Computed values

Fe₄CoPtNi₄ (Pm) | MACE-MPA-0 (machine-learned potential) (remark: without LO-TO splitting) | maximum zone-center phonon frequency (no LO-TO splitting) 268 cm^-1
KBiZr₂O₆ (Pmm2) | AM05 | calculated smallest valence-to-conduction band gap at the same k-point 3.279 eV
HfSi₃O₈ (C2/m) | GGA-PBEsol | calculated smallest valence-to-conduction band gap at the same k-point 3.321 eV
PtMn₃ (Pm3̄m), on the lattice of PtNi3 | GGA-PBEsol | density of states within about 0.2 eV of the Fermi energy 1.210 states/eV per atom | spin polarization ratio near the Fermi energy 15.79 % | G_VRH 190.3 GPa | aggregate Young's modulus Y (VRH) 466.4 GPa | single-crystal elastic constant C11 459.4 GPa | single-crystal elastic constant C12 195.5 GPa
Sr3Nb2TiO9 (P-3m1), -0.75% uniaxial strain along [0001] | GGA-PBEsol | average lateral strain 0.240 %
Al₇P₃As₂Sb₂ (R3m), -4.5% biaxial strain in the (0001) plane | GFN1-xTB (tight binding) | cell volume per atom 21.1 Å^3/atom
WMo₂S₆ (Cm), -1.5% biaxial strain in the (001) plane | vdW-DF2 | calculated smallest valence-to-conduction band gap at the same k-point 1.232 eV
Li2FeO3 (Cmc21) | GGA-PBEsol | lattice parameter a 8.995 Å | b-axis lattice constant 5.599 Å | c 5.027 Å | calculated density 3.088 g cm⁻³ | ⟨d_NN⟩ 1.810 Å | shortest Li nearest-neighbour distance 1.943 Å